Q: What does r2SCAN ΔSCF on r2SCAN+rVV10 geometries give for an N atom (in NH; bonded to H, and to O of the surface; accepting an H bond from O) of reacted atomic N (turned into NH (with H from the slab, on O)) on hydroxylated α-cristobalite SiO₂(101) (single silanols, 4.9 OH/nm²) (coverage 0.61 × 10¹⁴ cm⁻²) (remark: not checked against measurements; other products may be lower; less sure, as electrons probably drifted into a level that the hole pulls down; about the mean of a spin-split line)?
A: The N 1s binding energy shift relative to N bonded to 3 H in gas-phase NH₃ is 1.26 eV and the final-state term of ΔBE(N 1s) vs. gas-phase NH₃ (reference N bonded to 3 H) is -1.88 eV.

Q: What does PBEsol on r2SCAN+rVV10 geometries give for a free-standing HfO₂ slab (parent phase: polar orthorhombic Pca21, orientation: (010), cation layers: 6) (polar axis along [001], (1×2) surface cell, no adsorbates) (remark: not checked against measurements; it may have no barrier to the lower form; only metastable)?
A: The surface formation energy (mean of both faces) is 1.9 J m-2, the E_rel (reference: bulk monoclinic P21/c) is 584.4 meV per cation and the absolute vacuum-level difference between the two surfaces is 0.00 eV.